Computed values

compound	symmetry	system	method	result
Ga5AsSb4	Cm	-	r2SCAN meta-GGA	lowest optical phonon at the zone centre (negative if imaginary) 54.63 cm⁻¹
ordered Cu$_{2}$CdSi$_{0.5}$Ge$_{0.5}$S$_{4}$	Pm, monoclinic	-	r2SCAN meta-GGA	lowest optical phonon at the zone centre (negative if imaginary) 50.22 cm⁻¹
zirconium aluminum carbide (Zr$_{2}$AlC)	R3m, rhombohedral	-	SevenNet-0 (machine-learned potential)	lowest optical phonon at the zone centre (negative if imaginary) 119.3 cm⁻¹
La$_{2}$CN$_{2}$O$_{2}$	P$\bar{3}$m1, trigonal	-	SevenNet-0 (machine-learned potential)	lowest optical phonon at the zone centre (negative if imaginary) 84.14 cm⁻¹
OsPt5	Cmmm	-	HSE06 hybrid DFT	lowest optical phonon at the zone centre (negative if imaginary) 96.58 cm⁻¹
Ca-Ni-Pt compound Ca$_{2}$NiPt$_{3}$	R$\bar{3}$m, rhombohedral	-	r2SCAN meta-GGA	lowest optical phonon at the zone centre (negative if imaginary) 76.95 cm⁻¹
Ru	Pm-3n	-	r2SCAN meta-GGA	lowest optical phonon at the zone centre (negative if imaginary) 29.82 cm⁻¹
rubidium gold fluoride (Rb$_{2}$AuF$_{5}$)	P4/mmm, tetragonal	-	HSE06 hybrid DFT	lowest optical phonon at the zone centre (negative if imaginary) -43.98 cm⁻¹
platinum palladium germanide (PtPdGe$_{4}$)	P4/mmm, tetragonal	-	r2SCAN meta-GGA	lowest optical phonon at the zone centre (negative if imaginary) 55.65 cm⁻¹
zinc bismuth chloride (ZnBiCl)	Cmcm, orthorhombic	-	DFT-LDA	lowest optical phonon at the zone centre (negative if imaginary) 24.75 cm⁻¹
zirconium manganese oxide (Zr$_{3}$MnO)	Pm$\bar{3}$m, cubic	-	MACE-MPA-0 (machine-learned potential)	lowest optical phonon at the zone centre (negative if imaginary) 121.8 cm⁻¹
Pt-Cu compound PtCu$_{2}$	P$\bar{3}$m1, trigonal	-	HSE06 hybrid DFT	lowest optical phonon at the zone centre (negative if imaginary) 76.71 cm⁻¹
LiCu3	Pm-3m	+1.2% shear strain between [110] and [001]	r2SCAN meta-GGA	lowest optical phonon at the zone centre (negative if imaginary) 172.4 cm⁻¹
In4N3As	P3m1	-	r2SCAN meta-GGA	lowest optical phonon at the zone centre (negative if imaginary) 36.22 cm⁻¹
Zr-Pt compound Zr$_{3}$Pt$_{2}$	P$\bar{3}$m1, trigonal	-	r2SCAN meta-GGA	lowest optical phonon at the zone centre (negative if imaginary) 68.80 cm⁻¹
BeZn3Te4	P-43m	-0.75% biaxial strain in the (111) plane	r2SCAN meta-GGA	lowest optical phonon at the zone centre (negative if imaginary) 59.23 cm⁻¹; mean electronic relative permittivity 7.587; long-wavelength refractive index (mean over directions) 2.754; birefringence (extraordinary less ordinary index) 0.015